| compound | system | theory | remark | result |
|---|---|---|---|---|
| wurtzite-type AlN doped with magnesium on 8.33% of the cation sites and oxygen on 8.33% of the anion sites | stress-free, single Al44Mg4N44O4 special quasirandom structure, lowest-barrier path found without constraints for polarization reversal in 48 formula units | GGA-PBEsol | not checked against measurements | polarization switching barrier 78.7 meV per formula unit |
| polar orthorhombic (Pca21) Hf0.5Zr0.5O2 with Cd on 6.25% of the cation sites and compensating vacancies on 3.12% of the O sites | stress-free, one quasi-random Hf15Zr15Cd2O62 cell, uniform polarization reversal with oxygen crossing the cation planes, through Pbcm | r2SCAN+rVV10 | not checked against measurements | polarization switching barrier 142.8 meV per formula unit; ΔE(reversed − initial), same dopant site occupancy 1.5 meV per formula unit; half the switched polarization along c 63.0 μC/cm2 |
| polar orthorhombic (Pca21) ZrO2 with Mg on 3.12% of the cation sites and compensating vacancies on 1.56% of the O sites | (111) film at +3% biaxial strain, one quasi-random Zr31MgO63 cell, uniform polarization reversal with oxygen crossing the cation planes, through Pbcm | r2SCAN+rVV10 | not checked against measurements; the polar phase is strongly distorted | polarization switching barrier 150.0 meV per formula unit; ΔE(reversed − initial), same dopant site occupancy -2.9 meV per formula unit; half the switched polarization along c 75.1 μC/cm2; out-of-plane component of the spontaneous polarization (P_s) 42.1 μC/cm2 |
| wurtzite AlN with Sc on 16.7% of the cation sites | (0001) film at 0% biaxial strain, one quasi-random Al40Sc8N48 cell, uniform polarization reversal through the layered hexagonal structure | HSE06 on r2SCAN+rVV10 geometries | not checked against measurements | polarization switching barrier 327.2 meV per formula unit |
| polar orthorhombic (Pca21) ZrO2 | (111) film biaxially strained by 0%, P reversal in 32 f.u., lowest path found, path unconstrained | DFT-LDA | not checked against measurements | polarization switching barrier 39.4 meV per formula unit |
| Mg-doped polar orthorhombic Hf0.5Zr0.5O2 (Pca2₁) with Mg on 3.12% of cation sites and charge-compensating vacancies on 1.56% of O sites | Zr16Hf15MgO63 SQS (one configuration), (111) film strained biaxially by -3%, collective polarization reversal with role reversal of polar and spacer layers | GGA-PBEsol | not checked against measurements | polarization switching barrier 34.0 meV per formula unit; ΔE(reversed − initial), same dopant site occupancy 30.2 meV per formula unit; half the switched polarization along c 52.8 μC/cm2 |
| wurtzite GaN with Sc on 50% of the cation sites | stress-free, one quasi-random Ga24Sc24N48 cell, uniform polarization reversal through the layered hexagonal structure | GGA-PBEsol | not checked against measurements | polarization switching barrier 64.3 meV per formula unit; ΔE(reversed − initial), same dopant site occupancy 1.5 meV per formula unit |
| polar orthorhombic (Pca21) ZrO2 with Si on 6.25% of the cation sites | stress-free, one quasi-random Zr30Si2O64 cell, uniform polarization reversal with oxygen crossing the cation planes, through Pbcm | GGA-PBEsol | not checked against measurements | polarization switching barrier 169.5 meV per formula unit; ΔE(reversed − initial), same dopant site occupancy 0.1 meV per formula unit; half the switched polarization along c 79.0 μC/cm2 |
| Ba-doped polar orthorhombic ZrO2 (Pca2₁) with Ba on 3.12% of cation sites and charge-compensating vacancies on 1.56% of O sites | (111) film, in-plane biaxial strain -2%, a single quasi-random Zr31BaO63 configuration, best (lowest) unconstrained path found for reversing P in 32 f.u. | HSE06 on r2SCAN+rVV10 geometries | not checked against measurements | polarization switching barrier 28.3 meV per formula unit |
| polar orthorhombic (Pca21) ZrO2 with La on 3.12% of the cation sites and Nb on 3.12% of the cation sites | stress-free, one quasi-random Zr30LaNbO64 cell, lowest unconstrained path found for polarization reversal in 32 formula units | DFT-LDA | not checked against measurements | polarization switching barrier 25.4 meV per formula unit |
| Al-doped polar orthorhombic Hf0.5Zr0.5O2 (Pca2₁) with Al on 6.25% of cation sites and charge-compensating vacancies on 1.56% of O sites | Hf15Zr15Al2O63 SQS (one configuration), (001) film strained biaxially by -3%, collective polarization reversal, anions crossing the cation planes, Pbcm-mediated | DFT-LDA | not checked against measurements | polarization switching barrier 100.1 meV per formula unit; ΔE(reversed − initial), same dopant site occupancy 14.9 meV per formula unit; half the switched polarization along c 71.7 μC/cm2 |
| polar orthorhombic Hf0.5Zr0.5O2 (space group 29) with a cation-site Ti fraction of 6.25% | ε = -1% (biaxial), (001) film, Hf15Zr15Ti2O64 SQS supercell, uniform P reversal along the tetragonal-mediated path | GGA-PBEsol | not checked against measurements | polarization switching barrier 80.9 meV per formula unit; ΔE(reversed − initial), same dopant site occupancy 2.2 meV per formula unit; half the switched polarization along c 58.3 μC/cm2 |
| polar orthorhombic Hf0.5Zr0.5O2 (space group 29) with a cation-site Ge fraction of 6.25% | ε = +2% (biaxial), (001) film, Hf15Zr15Ge2O64 SQS supercell, uniform P reversal along the tetragonal-mediated path | GGA-PBEsol | not checked against measurements; the tetragonal structure is distorted | polarization switching barrier 10.6 meV per formula unit; ΔE(reversed − initial), same dopant site occupancy 6.8 meV per formula unit; half the switched polarization along c 37.3 μC/cm2 |
| wurtzite GaN with Be on 18.8% of the cation sites and compensating vacancies on 6.25% of the N sites | zero pressure, single Ga39Be9N45 SQS realization, uniform (no nucleation or domain walls) switching through the layered hexagonal structure | DFT-LDA | not checked against measurements | polarization switching barrier 400.1 meV per formula unit; ΔE(reversed − initial), same dopant site occupancy 26.2 meV per formula unit; half the switched polarization along c 128.0 μC/cm2 |
| Sc-doped polar orthorhombic ZrO2 (Pca2₁) with Sc on 6.25% of cation sites and charge-compensating vacancies on 1.56% of O sites | zero pressure, single Zr30Sc2O63 SQS realization, uniform (no nucleation or domain walls) switching through the tetragonal phase | GGA-PBEsol | not checked against measurements | polarization switching barrier 29.6 meV per formula unit; ΔE(reversed − initial), same dopant site occupancy 4.2 meV per formula unit; half the switched polarization along c 50.3 μC/cm2 |
| AlN (wurtzite, P6_3mc) | (0001) film biaxially strained by -3%, P reversal in 48 f.u., lowest path found, path unconstrained | GGA-PBEsol | not checked against measurements | polarization switching barrier 108.6 meV per formula unit |